Computed values

formula & symmetry & case & functional & remark & result \\
\hline
HfPt6Ga & No. 123 & - & PBEsol & - & elastic constant C33 348.2 GPa; elastic constant C44 114.0 GPa; Poisson's ratio (Hill average) 0.343; longitudinal speed of sound in a polycrystal 4.360 km/s; transverse speed of sound in a polycrystal 2.134 km/s; elastic Debye temperature 287.4 K \\
Ba4Po3S & Pm-3m & - & r2SCAN & - & lowest optical phonon at the zone centre (negative if imaginary) -42.98 cm⁻¹; mean electronic relative permittivity 5.620; long-wavelength refractive index (mean over directions) 2.371; birefringence (extraordinary less ordinary index) 0.000 \\
Ag2AuZn3 & No. 166 & - & MACE-MPA-0 (machine-learned potential) & without LO-TO splitting & highest zone-center phonon frequency 269 cm⁻¹ \\
Au2AgSn & P4/mmm & - & HSE06 & - & density of states within about 0.2 eV of the Fermi level 0.233 states/eV per atom; mean Fermi velocity 12.05 10⁵ m/s \\
orthorhombic calcium difluoride & - & - & r²SCAN+D3(BJ) & doubtful: it includes the strain energy of another functional's geometry & energy relative to the fluorite structure 28.88 meV/atom \\
HfZr2Cu & No. 123 & - & r²SCAN+SOC & - & volume 20.0 Å³ per atom \\
Sn5CdSe6 & No. 12 & - & HSE06 & - & computed band gap 0.36 eV \\
half-Heusler VNiSb & - & pressurized to 2.5 GPa & HSE06 & - & volume 16.9 Å³ per atom \\
Mg3Ru & P63/mmc & - & HSE06 & without LO-TO splitting & highest zone-center phonon frequency 369 cm⁻¹ \\
CsRb2Au3Br6 & C2/m & on the lattice of CsK2Au3Br6 & r2SCAN & - & mean electronic relative permittivity 2.425; long-wavelength refractive index (mean over directions) 1.557 \\
GeSSe & No. 14 & - & LDA & - & mean electron effective mass 0.58 electron masses \\
AlSn3Cu2 & Fmm2 & - & HSE06 & - & density of states within about 0.2 eV of the Fermi level 0.286 states/eV per atom \\
Zr3RhNi2 & No. 123 & - & AM05 & doubtful: it includes the strain energy of another functional's geometry & formation energy -0.47 eV per atom \\
ZnAl2SiP4 & I-42m & on the lattice of ZnGa2SiP4 & PBEsol & - & computed smallest direct gap 1.292 eV \\
GeSi5C2 & No. 38 & pressurized to 3 GPa & LDA & - & density of states within about 0.2 eV of the Fermi level 0.150 states/eV per atom \\
ZnMg4Se2Te3 & No. 119 & - & r2SCAN & - & lowest optical phonon at the zone centre (negative if imaginary) 40.69 cm⁻¹ \\